Simulation summary

IrCsS₂ in P6₃/mmc, hexagonal by HSE06 => mean electron effective mass 0.38 m_e
CsLaSeTe in R3m, rhombohedral by HSE06 => formation energy -1.85 eV/atom
Mn₄YBaP₄ in P4/mmm, tetragonal by r2SCAN (remark: doubtful; without LO-TO splitting) => highest zone-center phonon frequency 377 cm-1
SrAg2SnS3Se in P1 by r2SCAN => hole mass (harmonic mean over directions) 0.409 m_e